First-principles data

* Ca4SeTe3 [Cmmm, #65]: HSE12s computed minimum direct band gap 2.337 eV
* NaGaGeO4 [I-4, #82]: GGA-PBEsol Debye temperature from elastic constants 337.4 K
* γ-MoC, +3% biaxial strain in the (10-10) plane, other dimensions held: WC near-Fermi-level density of states (DOS, window half-width ≈ 0.2 eV) 0.233 states/eV per atom, average Fermi velocity 5.114 10⁵ m/s
* Ni2GeO4 [Fd-3m, #227]: HSE mean atomic volume 10.0 Å³ per atom
* Ba2SrNSb [P4/mmm], on the lattice of Ba2SrNBi: DFT-LDA computed VBM–CBM gap 0.00 eV
* Pd2AuZn3 [P4/mmm, #123]: HSE bulk modulus K 136 GPa
* CsLiHfBr4Cl2 [C2, #5]: PET-MAD-S 1.6 (machine-learned potential) formation enthalpy -2.00 eV atom⁻¹
* CrAl3 [I4/mmm, #139]: HISS near-Fermi-level density of states (DOS, window half-width ≈ 0.4 eV) 0.206 states/eV per atom, largest on-site spin moment 3.687 μB
* Co3Pt [Pm-3m, #221]: optB86b-vdW total magnetic moment per atom 1.36 μ_B/atom
* NbSiP [P4/nmm, #129]: PET-MAD-S 1.6 (machine-learned potential) (remark: without LO-TO splitting) highest optical phonon frequency at Γ 439 cm^-1
* Pb6S5Te [C2/m, #12]: GGA-PBEsol formation enthalpy -0.51 eV atom⁻¹
* GaSb2BAs4 [P3m1, #156]: rev-vdW-DF2 (remark: without LO-TO splitting) highest optical phonon frequency at Γ 536 cm^-1
* MgAgSn [P63/mmc, #194]: SOGGA formation enthalpy -0.13 eV atom⁻¹
* TiNi3Pt [Cm]: SevenNet-l3i5 (machine-learned potential) bulk modulus K 189 GPa
* LaNiO2 [P4/mmm, #123], -1% biaxial strain in the (100) plane: MN15-L near-Fermi-level density of states (DOS, window half-width ≈ 0.2 eV) 0.155 states/eV per atom, average Fermi velocity 5.122 10⁵ m/s, spin polarisation near the Fermi level -33.90 %, largest on-site spin moment 1.089 μB
* TiNbO4 [I-4m2], -2% uniaxial strain along [001]: r²SCAN lowest zone-centre optic mode frequency (negative when imaginary) 101.6 cm^-1